Zr3Ta3N [Fd-3m], interstitial P / r2SCAN meta-GGA (remark: with one N atom pushed out of its site, with the framework broken) / binding energy (BE) of one additional P atom 1.12 eV
Ag2BeSiTe4 [I-4, no. 82] / an optimally tuned hybrid (PBE-based) / tuned short-range exact-exchange admixture 32.2 % / spread Ω of the Wannier function used in the optimal tuning 3.13 Å²